Simulation summary

When ScHf2Nb in Pmm2 (+1.5% biaxial (001) strain at constant perpendicular cell length) is calculated with optB88-vdW, the electronic DOS in a window of about ±0.2 eV centered on the Fermi energy is 0.963 states/eV per atom and the average Fermi velocity is 2.845 10⁵ m/s.

We ran DFT-PBEsol on ordered W0.25Mo0.75 in Cmmm (-3% [010] uniaxial strain) and found that its electronic DOS in a window of about ±0.2 eV centered on the Fermi energy is 0.609 states/eV per atom and its σ (uniaxial, tension positive) is -9.719 GPa.

When RhCo3 in Pm-3m is calculated with DFT-PBEsol, the electronic DOS in a window of about ±0.2 eV centered on the Fermi energy is 1.346 states/eV per atom, the average Fermi velocity is 2.799 10⁵ m/s, the near-EF spin polarization is -50.28 % and the largest single-site spin moment (m_max) is 1.764 Bohr magnetons.

We ran vdW-DF-cx on In4C2Sn in R3m and found that its electronic DOS in a window of about ±0.2 eV centered on the Fermi energy is 0.305 states/eV per atom.

When hcp cobalt metal in P63/mmc is calculated with WC, the electronic DOS in a window of about ±0.2 eV centered on the Fermi energy is 0.893 states/eV per atom, the average Fermi velocity is 3.581 10⁵ m/s, the near-EF spin polarization is -63.95 % and the largest single-site spin moment (m_max) is 1.683 Bohr magnetons. Experimentally, it has an ordered moment of 1.72 μB (for Co, 0 K, neutron diffraction).

When TaCrC2 in P4/mmm (on the lattice of TaMoC2) is calculated with WC, the electronic DOS in a window of about ±0.2 eV centered on the Fermi energy is 0.489 states/eV per atom, the average Fermi velocity is 3.422 10⁵ m/s, the near-EF spin polarization is 42.41 % and the largest single-site spin moment (m_max) is 2.235 Bohr magnetons.

We ran DFT-PBE on ordered Zr0.25Ti0.75N in C2/m (+1.5% [001] uniaxial strain) and found that its electronic DOS in a window of about ±0.2 eV centered on the Fermi energy is 0.420 states/eV per atom, its total energy per atom referenced to zero strain is 2.490 meV atom⁻¹ and its σ (uniaxial, tension positive) is 5.247 GPa.

We ran DFT (r2SCAN) on FeCoPd in P3m1 and found that its electronic DOS in a window of about ±0.2 eV centered on the Fermi energy is 0.953 states/eV per atom, its average Fermi velocity is 2.887 10⁵ m/s, its near-EF spin polarization is -73.08 % and its largest single-site spin moment (m_max) is 3.019 Bohr magnetons.

When WSnS2Se2 in Cm is calculated with PBE+D3(BJ), the electronic DOS in a window of about ±0.2 eV centered on the Fermi energy is 0.285 states/eV per atom.

When Al3N2As in P3m1 is calculated with DFT (r2SCAN), the electronic DOS in a window of about ±0.2 eV centered on the Fermi energy is 0.160 states/eV per atom.

When Co4AlGe3 in R3 is calculated with DFT-PBEsol, the electronic DOS in a window of about ±0.2 eV centered on the Fermi energy is 0.722 states/eV per atom, the near-EF spin polarization is -47.94 % and the largest single-site spin moment (m_max) is 0.291 Bohr magnetons.

We ran DFT (LDA) on TiNiGeSi in Pmn21 (+4.5% shear strain between [001] and [100]) and found that its electronic DOS in a window of about ±0.2 eV centered on the Fermi energy is 0.336 states/eV per atom.

When CuZr in Cm is calculated with DFT-PBEsol, the electronic DOS in a window of about ±0.2 eV centered on the Fermi energy is 0.998 states/eV per atom.

When ThB6 (thorium hexaboride) in Pm-3m (-0.8% (001) biaxial strain) is calculated with r2SCAN+SOC, the electronic DOS in a window of about ±0.2 eV centered on the Fermi energy is 0.203 states/eV per atom, the total energy per atom referenced to zero strain is 2.266 meV atom⁻¹ and the average of the two in-plane principal stresses (tension taken as positive) is -4.672 GPa.

When Pd in Fm-3m (at 4.5 GPa) is calculated with DFT (r2SCAN), the electronic DOS in a window of about ±0.2 eV centered on the Fermi energy is 2.022 states/eV per atom, the average Fermi velocity is 3.003 10⁵ m/s and the melting point is 1791 K. Experimentally, Pd (Fm-3m) at ambient pressure has a melting point of 1552 °C (99.99% purity).

When an ultrathin sheet of HfVSe2Te2 (+2% uniaxial strain along the shortest lattice vector) is calculated with DFT-PBEsol, the electronic DOS in a window of about ±0.2 eV centered on the Fermi energy is 0.586 states/eV per atom, the near-EF spin polarization is 74.79 % and the largest single-site spin moment (m_max) is 1.484 Bohr magnetons.

When Ni2Ge (dinickel germanide) in P63/mmc (same cell size and shape as Ni2In) is calculated with DFT (LDA), the electronic DOS in a window of about ±0.2 eV centered on the Fermi energy is 0.721 states/eV per atom and the largest single-site spin moment (m_max) is 0.000 Bohr magnetons.

We ran DFT-PBEsol on TiGeSi in C2/c and found that its electronic DOS in a window of about ±0.2 eV centered on the Fermi energy is 0.363 states/eV per atom.

We ran DFT-PBE on Li2MnCoAs2 in P-4m2 (+1.2% (001) biaxial strain) (remark: doubtful) and found that its electronic DOS in a window of about ±0.2 eV centered on the Fermi energy is 0.555 states/eV per atom, its near-EF spin polarization is 0.70 %, its largest single-site spin moment (m_max) is 2.487 Bohr magnetons, its total energy per atom referenced to zero strain is 1.439 meV atom⁻¹ and its average of the two in-plane principal stresses (tension taken as positive) is 1.341 GPa.

When ordered PdNiGe0.5Si1.5 in Pm (-1.2% (010) biaxial strain) is calculated with DFT-PBE, the electronic DOS in a window of about ±0.2 eV centered on the Fermi energy is 0.270 states/eV per atom and the average of the two in-plane principal stresses (tension taken as positive) is -0.898 GPa.

When TiSb (titanium monoantimonide) in P63/mmc is calculated with RPBE, the electronic DOS in a window of about ±0.2 eV centered on the Fermi energy is 0.678 states/eV per atom.

When TaNb2C3 in Immm (+2% biaxial (001) strain at constant perpendicular cell length) is calculated with PW91, the electronic DOS in a window of about ±0.2 eV centered on the Fermi energy is 0.361 states/eV per atom, the total energy per atom referenced to zero strain is 20.09 meV atom⁻¹ and the average of the two in-plane principal stresses (tension taken as positive) is 13.55 GPa.

We ran DFT-PBE on Ti3Co3Ge2Si in P-6 (+2% (0001) biaxial strain) and found that its electronic DOS in a window of about ±0.2 eV centered on the Fermi energy is 0.911 states/eV per atom.

We ran revTPSS on WGe2 (tungsten digermanide) in P6222 and found that its electronic DOS in a window of about ±0.2 eV centered on the Fermi energy is 0.247 states/eV per atom.